r2SCAN predicts that SrSn₂ (R3̄m) has a nearest neighbours (Sn–Sn) of 2.93 Å and a nearest neighbours (Sr–Sn) of 3.46 Å. r2SCAN predicts that Ba₂IrPdAl₄ (Amm2) has a permittivity at 633 nm (ε1) of -3.2 and a permittivity at 633 nm (ε2) of 9.1. r2SCAN+U gives Sr₂CuAtO₆ (I4/m) a sizes of spin moments (with spin-orbit coupling, Cu) of 0.61 μB. r2SCAN predicts that NiAu₅ (Cmmm) has a states at the Fermi level per eV per atom of its element (Ni 3d) of 1.22 and a states at the Fermi level per eV per atom of its element (Au 5d) of 0.10. r2SCAN gives BaRu₂Xe₅F₂₂ (Fmmm) a calculated band gap of 2.07 eV. r2SCAN predicts that Ba2Pd6SbP (R-3m) has a resistivity times mean free path along worst axis of 33.2 ×10⁻¹⁶ Ω m². r2SCAN+U predicts that Ba₂V₅O₈(PO₄)₄ (Cm) has an electron density of states mass of 5.8 m_e, an effective density of conduction states at 300 K of 3.5e+20 per cm³, a distance to the next conduction band of its spin of 0.00 eV, a distance to the conduction bottom of the other spin of 0.07 eV, a hole mass of 4.3 m_e and a hole density of states mass of 4.3 m_e. r2SCAN predicts that Ta₅Al₃ (Cmmm) has a colour CIELAB (L*) of 79, a colour CIELAB (a*) of 0.00, a colour CIELAB (b*) of 3 and a colour CIELAB (C*) of 3. r2SCAN predicts that Ba2Pd4InSn (P-3m1) has a mean Bader basin volume (Ba) of 29.2 Å³, a mean Bader basin volume (Pd) of 24.5 Å³, a mean Bader basin volume (In) of 24.7 Å³ and a mean Bader basin volume (Sn) of 26.8 Å³. r2SCAN shifted to the HSE06 gap predicts that Ti₃O₃N₂ (Cmc2₁) has an onset of direct absorption at 1 per μm of 3.19 eV, a calculated onset above band gap of 0.07 eV, an onset of direct absorption at 10 per μm of 3.40 eV, a direct absorption at 589 nm of 0.00 per μm and an efficiency of an ideal solar cell 0.5 μm thick by direct absorption of 2.8 %. r2SCAN predicts that CuAuAl (Ama2) has an interband ε2 (3 eV) of 15 and an interband ε2 (5 eV) of 5.1. r2SCAN predicts that Sc₆ZrIn₅ (Immm) has an electrons per atom (filled shells, In 5p) of 2.5 and a band centre from the Fermi level (filled shells, In 5p) of -2.33 eV. r2SCAN predicts that Pd₅Au₄In (P4/mmm) has an electrons per atom (filled shells, Pd 4d) of 9.4, a band centre from the Fermi level (filled shells, Pd 4d) of -2.35 eV, an electrons per atom (filled shells, Au 5d) of 9.7, a band centre from the Fermi level (filled shells, Au 5d) of -3.80 eV, an electrons per atom (filled shells, In 5s) of 1.0 and a band centre from the Fermi level (filled shells, In 5s) of -6.72 eV. r2SCAN+rVV10 predicts that C₂₄H₂₈Co₂ (P1̄) has a shear modulus of 6.5 GPa, a Young's modulus of 16.2 GPa, a Poisson ratio of 0.25, a density of 1.55 g/cm³, a hydrostatic bulk modulus of 10.9 GPa and a universal anisotropy index of 1.0. r2SCAN gives MgRh2Bi (I4/mmm) a mean Bader charge (Mg) of 1.61 e, a mean Bader charge (Rh) of -0.92 e and a mean Bader charge (Bi) of 0.23 e. r2SCAN gives La4CuSi3 (Pmm2) a mean Bader basin volume (La) of 26.2 Å³, a mean Bader basin volume (Cu) of 23.0 Å³ and a mean Bader basin volume (Si) of 26.8 Å³. r2SCAN predicts that La₂N₂Se (C2/c) has a hole mass (along b) of 0.31 m_e, a hole mass (at 14° from [10−1]) of 1.3 m_e and a hole mass (at 26° from [101]) of 7.2 m_e. r2SCAN gives MnCoCuZn (F4̄3m) a states at the Fermi level of 0.28 per eV per atom. r2SCAN+rVV10 predicts that C₁₁H₁₀ClCuN₃O₂ (P1̄) has a quadrupole coupling size (Cl) of 7.73 MHz and a highest NQR line (Cl) of 4.02 MHz. r2SCAN gives Rb₂Tl₃PuO₆ (C2/m) a magnetisation of 0.048 T. r2SCAN+rVV10 gives TiVSe₂I₂ (Imm2) a nearest neighbours (Ti–Se) of 2.47 Å, a nearest neighbours (V–Se) of 2.50 Å and a nearest neighbours (V–I) of 2.85 Å. r2SCAN gives Ag3InGa3 (P63/mmc) a states at the Fermi level per eV per atom of its element (Ag 4d) of 0.050, a states at the Fermi level per eV per atom of its element (In 5s) of 0.12, a states at the Fermi level per eV per atom of its element (In 5p) of 0.64, a states at the Fermi level per eV per atom of its element (Ga 4s) of 0.097 and a states at the Fermi level per eV per atom of its element (Ga 4p) of 0.39. r2SCAN+rVV10 predicts that RbBS₂ (R3̄c) has a field gradient Vzz (Rb) of -0.66 ×10²¹ V/m², a field gradient's asymmetry (Rb) of 0.67, a quadrupole coupling size (Rb) of 2.14 MHz, a highest NQR line (Rb) of 1.15 MHz, a field gradient Vzz (B) of 2.35 ×10²¹ V/m² and a field gradient's asymmetry (B) of 0.40. HSE06 gives PuBrF (P4/nmm) a calculated least direct gap of 0.55 eV.